Computed values

We ran B2GP-PLYP-D3(BJ)//ωB97X-D3(BJ) on dissociative electron attachment to gas-phase SeH(SiH₃) yielding H⁻ and Se(SiH₃) (remark: not checked against measurements) and found that its thermochemical threshold energy at 0 K is 2.66 eV.
When Si-N bond breaking by H2O (H₃PO₄-assisted, aqueous, Si3N4 cluster model Si(NHSiH₃)F₂-NHSiH₃) (3 further explicit waters, etchant at 1 mol/L, associative path) is calculated with PBE0-D3(BJ)/SMD//B3LYP-D4 (remark: this method missed its lab check; in ωB97M-V/SMD it lies below a neighboring minimum, so is no barrier from that side), the Gibbs energy of the fifth transition state relative to the separated reactants (H transfer, 25 °C) is -25.2 kJ/mol.
We ran HSE06+rVV10 on r²SCAN+rVV10 geometries on a single Rh adatom on freestanding graphene with a trivacancy (V3) (remark: the same calculation in r2SCAN+rVV10 missed its lab check) and found that its binding energy (at its deepest site, against the free atom, positive if bound) is 7.09 eV and its energy relative to an adatom on the pristine sheet (at its deepest site) is -5.82 eV.
When vacancy-compensated Sr-doped Pca2₁ ZrO₂, Sr on 3.12% of cation sites and vacancies on 1.56% of O sites ((001) film at 0% biaxial strain, one quasi-random Zr31SrO63 cell, uniform polarization reversal through the tetragonal structure) is calculated with r²SCAN+rVV10, the volume per cation site (at the transition state) is 34.23 Å³ and the calculated band gap (at the transition state) is 4.21 eV.
We ran r²SCAN on r²SCAN+rVV10 geometries on the reaction Si-O + H2O → Si-OH + H-O of one molecule with one Si-O bond in Zn₂SiO₄ in non-crystalline form (at the bond with the lowest transition state found) (remark: barely checked against measurements; a learned potential made the glass; probably about 0.2 eV too low, to judge by coupled cluster on molecules; the search is unsure in glasses with a metal; the molecule may have easier ways to react; includes the molecule's move from another atom, where it may react more easily) and found that its activation barrier (from the molecule's lowest state beside the bond) is 0.79 eV.
When the reaction Mo((CH3)3CN)2Cl2* + AlH2* → Mo((CH3)3CN)2Cl* + AlH2Cl* on Mo(110) is calculated with rev-vdW-DF2 (remark: this method puts whole depositions too far uphill), the reaction energy (each species adsorbed separately) is 0.06 eV.
We ran DD-r²SCAN on nitrogen on the aluminum site in wurtzite aluminium nitride in P6₃mc (net spin 1 μB at charge -3 and 0 μB at charge -4, in a metastable form at charge -3) (remark: an unsure charge correction; such values missed their lab check) and found that its vertical photoionization energy (electron release from charge -4) is 2.66 eV and its vertical emission energy if radiative (hole capture at charge -4) is 3.99 eV.
When a shorted capacitor of tetragonal (P4mm) PbTiO3 (001) between SrO-ended SrRuO3(001) electrodes (17 cation planes thick, ending in TiO2, cubic perovskite SrRuO3 strained to fit the film, abrupt single-domain model, with Zr in place of all the outermost cations at its top interface, polarized away from the top interface, planes counted from the interface that the polarization points away from) is calculated with r²SCAN+rVV10 (remark: not checked against measurements), the mean cation Bader charge in cation plane 7 is 2.31 e, the mean cation Bader charge in cation plane 8 is 1.43 e, the mean cation Bader charge in cation plane 9 is 2.31 e, the mean cation Bader charge in cation plane 10 is 1.43 e, the mean cation Bader charge in cation plane 11 is 2.31 e and the mean cation Bader charge in cation plane 12 is 1.43 e.
We ran r²SCAN on r²SCAN+rVV10 geometries on an unsupported 6-cation-layer (010) slab cleaved from ferroelectric o-Hf₀.₅Zr₀.₅O₂ (Pca21) (polar axis c, Hf and Zr in alternate planes, with 2 × (O replaced by NH) on each face per 27 Å² cell) (remark: not checked against measurements; sensitive to the arrangement of H) and found that its magnitude of the difference between its faces' vacuum levels is 0.00 eV.
When the reaction [C6H18NSi2]* + Ru(EtCp)2 → EtCp* + [C6H18NSi2]Ru(EtCp) (Ru(EtCp)2 = bis(ethylcyclopentadienyl)ruthenium) at a full inhibitor layer of hexamethyldisilazane (bound by SiMe3(NHSiMe3) → Si2C6H18N* + ½ H2; 1.7 per nm²) on TiN(100) (clean surface) (1.78 nm² cell) is calculated with r²SCAN+rVV10 (remark: not checked against measurements; from a constrained structure, not a true saddle; its electronic state is in doubt), the transition-state energy (relative to the separated reactants) is 5.38 eV and the activation barrier (from the adsorbed state) is 6.42 eV.
We ran r²SCAN on r²SCAN+rVV10 geometries on an F atom (in F5W; bonded to W) of the adsorbed product of the step WF6 → WF5* + F* on bare W(110) slab (coverage 0.88 per nm²) (remark: the product may have lower forms) and found that its Bader charge of F (ground state) is -0.64 e, its Bader charge of F (with the core hole, counting its charge) is 0.02 e and its adsorbate's gain of Bader electrons with the core hole (which overstates the charge transfer) is 0.88.
When W adatom on a free-standing h-BN monolayer with a 21.8° 5-7 grain boundary with B-B bonds (where it lands from above, in a periodic sheet of 96 atoms) is calculated with HSE06+rVV10 on r²SCAN+rVV10 geometries (remark: the cell has a second, opposite boundary), the highest filled level relative to the vacuum (on the atom's side) is -4.58 eV and the lowest empty level relative to the vacuum (on the atom's side) is -2.63 eV.
When the reaction Si-N + H2 → Si-H + H-N of one molecule with one Si-N bond in amorphous SiBCN with 8% H (modelled as Si28B24N54C8H10) (lowest found in a search over such bonds) is calculated with rev-vdW-DF2 on r²SCAN+rVV10 geometries (remark: the same calculation in r2SCAN+rVV10 missed its lab check on reaction energies; the glass is a bond-switching model; this glass's gap and easiest reactions may be those of defects), the reaction energy (from the free gas and the empty glass, negative if favourable) is -1.52 eV.
When the reaction of HF with Si(OH)₃–OSiH₃ (model compound for SiO₂) that cleaves the Si–O linkage in aqueous solution (1 further explicit water, etchant at 1 mol/L, associative path) is calculated with ωB97M-V/C-PCM//B3LYP-D4 (remark: this method missed its lab check; in ωB97M-V/SMD it lies below a neighboring minimum, so is no barrier from that side), the Gibbs energy of the third transition state relative to the separated reactants (Si-O breaks, 25 °C) is 36.6 kJ/mol.
We ran r²SCAN+rVV10 on a single NH₃ molecule on suspended graphene with one H-terminated nanopore (one six-atom ring missing, one H on each of 6 rim atoms) (in its physisorption well) and found that its distance of its centre of mass from the sheet's mid-plane is 2.01 Å, its lateral distance of its centre of mass from the defect's centre is 0.00 Å, its angle between the line from the molecule's N to the mean of its H and the normal that points away from the sheet is 0 degrees, its Bader charge of the molecule is 0.03 e, its shortest distance from the molecule's H to the sheet's H is 2.50 Å and its shortest distance from the molecule's N to the sheet's H is 2.63 Å.
We ran PBEsol ΔSCF on r²SCAN+rVV10 geometries on a Hf atom (in C9H21HfO3; bonded to 3 O, and to 2 O of the surface) of the adsorbed product of the step O-H* + Hf(OiPr)4 → O-Hf(OiPr)3* + iPrOH on monoclinic HfO₂(1̄11) hydroxylated to 2.3 bridged and 2.3 terminal OH groups/nm² (coverage 0.76 per nm²) (remark: not checked against measurements; the product may have lower forms; less sure for a transition metal in a compound) and found that its core-level Hf 4f7/2 binding-energy shift (relative to Hf bonded to 4 O in gaseous Hf(OiPr)4) is 0.01 eV.